| Formula | Symmetry | Case | Theory | Remark | Result | experimental value |
|---|---|---|---|---|---|---|
| EuPt4Ag | F-43m | - | DFT-r2SCAN | not the ground state | spin polarization near the Fermi level 63.08 %; maximum local spin moment 6.348 Bohr magnetons | - |
| Y2TiLi6 | P6/mmm | - | DFT-PBEsol | - | spin polarization near the Fermi level 5.89 % | - |
| WTi3O8 | Immm, no. 71 | +1.2% equibiaxial strain in (001) | DFT-r2SCAN | - | spin polarization near the Fermi level 62.89 %; maximum local spin moment 0.974 Bohr magnetons; total energy per atom referenced to zero strain 5.121 meV per atom; average in-plane stress (σxx + σyy)/2 (tensile > 0) 6.603 GPa | - |
| CoNi5Cu4 | P4/mmm, no. 123 | uniaxial [100] strain of -0.8% | DFT-PBEsol | doubtful | spin polarization near the Fermi level -32.68 % | - |
| Y2Co6Al3B | P-6m2, no. 187 | - | DFT-PBEsol | doubtful | spin polarization near the Fermi level -18.19 %; maximum local spin moment 0.204 Bohr magnetons | - |
| CoAu3 | Pm-3m, no. 221 | cell parameters taken from CoPt3 | r2SCAN+rVV10 | doubtful | spin polarization near the Fermi level -31.29 % | - |
| RbCuScF6 | P312, no. 149 | - | MS-B86bl | - | spin polarization near the Fermi level -100 %; maximum local spin moment 0.779 Bohr magnetons | - |
| Ba2FeO5 | I4mm, no. 107 | ↑↑↓ spin order | DFT-PBEsol | - | spin polarization near the Fermi level 20.57 %; maximum local spin moment 1.548 Bohr magnetons; energy relative to the FM-initialized state -0.176 meV per Fe atom | - |
| TiIrCoCu | F-43m, no. 216 | - | vdW-DF2 | doubtful | spin polarization near the Fermi level -39.57 % | - |
| Fr2CuCl5 | P4/mmm, no. 123 | - | MS2 | - | spin polarization near the Fermi level 65.54 %; maximum local spin moment 0.593 Bohr magnetons | - |
| AlB2-type chromium diboride | - | +1.5% equibiaxial strain in (0001) | DFT-PBEsol | doubtful | spin polarization near the Fermi level 42.51 %; average in-plane stress (σxx + σyy)/2 (tensile > 0) 5.963 GPa | - |
| Co6AlGaSi4 | P6/mmm, no. 191 | - | DFT-r2SCAN | doubtful | spin polarization near the Fermi level -40.05 % | - |
| CaRh2O6 | P-31m, no. 162 | cell parameters taken from SrRh2O6 | DFT-r2SCAN | - | spin polarization near the Fermi level -99.30 %; maximum local spin moment 0.970 Bohr magnetons | - |
| CrS | P63/mmc | - | DFT-HSE06 | not the ground state | spin polarization near the Fermi level 20.36 %; maximum local spin moment 3.221 Bohr magnetons | CrS (C2/c): ordered moment 3.4 μB (for Cr, 77 K) |
| PtFe6Ni7 | P4/mmm, no. 123 | pressure: 4.5 GPa | BEEF-vdW | - | spin polarization near the Fermi level -47.85 %; maximum local spin moment 2.672 Bohr magnetons | - |
| CaFe4Sb12 | Im-3, no. 204 | - | WC | - | spin polarization near the Fermi level -46.58 %; maximum local spin moment 0.546 Bohr magnetons | - |
| Ba2RuPbS6 | P4/mmm, no. 123 | pressure: 4 GPa | mBEEF | doubtful | spin polarization near the Fermi level -56.24 % | - |
| LaSm3N4 | Pm-3m | -3.6% uniaxial strain along [110], other dimensions held | DFT-PBEsol | - | spin polarization near the Fermi level 97.96 %; maximum local spin moment 5.054 Bohr magnetons; total energy per atom referenced to zero strain 16.05 meV per atom; uniaxial stress (+ tensile, − compressive) -9.105 GPa | - |
| FeZn6 | Fm-3m, no. 225 | moments aligned ferromagnetically | DFT-HSE06 | doubtful | spin polarization near the Fermi level -10.51 % | - |
| Co3Pt2 | P-3m1, no. 164 | +1.5% equibiaxial strain in (0001) | DFT-PBEsol | - | spin polarization near the Fermi level -38.36 %; average in-plane stress (σxx + σyy)/2 (tensile > 0) 7.111 GPa | - |
| Mn6FeInO2 | Fm-3m, no. 225 | (001) in-plane biaxial strain of -3.6%, no out-of-plane cell relaxation | DFT-r2SCAN | doubtful | spin polarization near the Fermi level -21.61 %; total energy per atom referenced to zero strain 19.63 meV per atom | - |
| Pt2Co4Pd | R3m | - | DFT-PBEsol | - | spin polarization near the Fermi level -66.76 %; maximum local spin moment 1.917 Bohr magnetons | - |
| UPtSb | P63/mmc, no. 194 | - | DFT-r2SCAN | - | spin polarization near the Fermi level 26.01 %; maximum local spin moment 2.438 Bohr magnetons | - |
| Rh4Co4Hg4Al3Ga | P-43m, no. 215 | pressure: 6 GPa | DFT-PBEsol | - | spin polarization near the Fermi level -14.03 %; maximum local spin moment 0.183 Bohr magnetons | - |
| MnCr6Al6 | Immm | - | DFT-PBEsol | doubtful | spin polarization near the Fermi level 7.98 % | - |
| NbAu6Ni | P4/mmm | - | DFT-PBEsol | - | spin polarization near the Fermi level 6.57 % | - |
| NbCu7 | Fm-3m, no. 225 | - | DFT-PBEsol | - | spin polarization near the Fermi level 21.60 % | - |
| Zr2ReTe6 | C2/m, no. 12 | - | r2SCAN+rVV10 | doubtful | spin polarization near the Fermi level -44.38 %; maximum local spin moment 1.445 Bohr magnetons | - |
| La2Fe2O3S2 | I4/mmm, no. 139 | - | DFT-PBEsol | doubtful: two programs disagree under PBEsol | spin polarization near the Fermi level -35.67 % | - |
| MnPd3 | P63/mmc | - | TASK | doubtful | spin polarization near the Fermi level -49.44 % | - |
| Sr2HfNiO6 | P4/mmm, no. 123 | -1.5% equibiaxial strain in (110) | DFT (LDA) | - | spin polarization near the Fermi level -12.76 %; maximum local spin moment 0.088 Bohr magnetons | - |
| RuAg2Cu3 | P3m1, no. 156 | - | WC | doubtful | spin polarization near the Fermi level 0.63 % | - |